| Compound | Space group | Method | Remark | Mixing energy relative to Sc2SnO2 and Sc2SiO2 in the I4/mmm structure [meV/atom] |
|---|---|---|---|---|
| Sc4SnSiO4 | Cmmm | r2SCAN+rVV10 | doubtful: the cell and its end members may not have kept one structure | 3.949 |